When the reaction MoCl4* → MoCl3* + Cl* (further dissociation; following MoCl5 → MoCl4* + Cl*; the grafted Mo is bonded to four Mo of the surface) on clean Mo(110) (1.12 nm² cell) is calculated with rev-vdW-DF2//r²SCAN+rVV10 (remark: not checked against measurements; other bonds change too), the energy of reaction is -0.51 eV.

When the reaction Si(CH3)3(OC(CF3)(CHC(CF3)(O)))* → hfac* + Si(CH3)3* on Ru(0001) (hfac: hexafluoroacetylacetonate) is calculated with rev-vdW-DF2 (remark: not checked against measurements), the reaction energy at infinite separation of the adsorbed species is -0.01 eV.

We ran rev-vdW-DF2 on the O-transfer step from adsorbed WOCl2 to the W(110) surface, WOCl2* → WCl2* + O* (remark: this method puts whole depositions too far uphill) and found that its reaction energy at infinite separation of the adsorbed species is -0.92 eV.

When the reaction O-Mo(NMe2)3* + H2O → O-Mo(NMe2)2(OH)* + HNMe2 (co-reactant's ligand exchange; following O-H* + Mo(NMe2)4 → O-Mo(NMe2)3* + HNMe2; the grafted Mo is bonded to one O of the surface) on hydroxylated α-cristobalite SiO2(101) with 4.9 single silanols per nm² (1.63 nm² cell) is calculated with rev-vdW-DF2//r²SCAN+rVV10 (remark: not checked against measurements; a structure isn't fully relaxed), the energy of the separated products relative to the separated reactants, at the best site found is -0.21 eV, the reaction energy from separated reactants to adsorbed products, before desorption is -0.66 eV and the energy of desorption of the gaseous product is 0.84 eV.